DFT results

| compound | space group | case | theory | volume [Å³ per atom] |
|---|---|---|---|---|
| TaNbVN$_{3}$ | P$\bar{6}$, hexagonal | +3% biaxial strain in the (11-20) plane | PBEsol | 11 |
| BaSrZrTiO6 | Pmmm | -0.8% uniaxial strain along [010] | rigid-ion Morse (force field) | 13 |